Au₂In (#140) | SevenNet-0 (machine-learned potential) | second-order elastic constant C44: 10.14 GPa | Poisson's ratio from the Hill-averaged bulk and shear moduli: 0.421 | longitudinal acoustic velocity (polycrystalline average): 2.753 km s⁻¹ | transverse sound velocity vt of the polycrystalline aggregate: 1.018 km s⁻¹ | Debye temperature (elastic): 123.2 K
Pd10ZnCd (C2/m) | optB86b-vdW | D(E) averaged from about 0.4 eV below to about 0.4 eV above EF: 1.169 states/eV per atom
HfZrN2 (P4/mmm) | r2SCAN | basal-plane resistivity due to electron-phonon scattering at 300 K: 15.03 micro-ohm cm | 300 K lattice-scattering resistivity along c: 14.80 micro-ohm cm | electron-phonon coupling constant λ: 0.888 | electron MFP at 300 K: 4.578 nm
Ca₄GeAs (#123) | HSE06 (remark: doubtful: it includes the strain energy of another functional's geometry) | E_f: -0.8 eV per atom
SrGe₂BrCl₅ (#8) | r²SCAN+rVV10 | mean atomic volume: 27 Å³/atom
YScO₄ (#8) | r2SCAN | static relative permittivity: 13
antiperovskite Co₃CuN | HSE12 | magnetization M: 1.1 μB/atom
Cd2Zn2S3Te (R3m), -2% biaxial strain in the (0001) plane | AM05 | calculated bandgap energy: 0.0 eV
Cs₂AgPbF₆ (#225) | HSE06 | bulk modulus: 41 GPa
HfCuIn (P63/mmc) | HSE06 | calculated bandgap energy: 0.0 eV
Ba₃MgAg₂ (#123) | LDA (remark: doubtful: it includes the strain energy of another functional's geometry) | E_f: -0.1 eV per atom
Ba₂MgCdZn₂Se₆ (#12) | r2SCAN | static relative permittivity: 15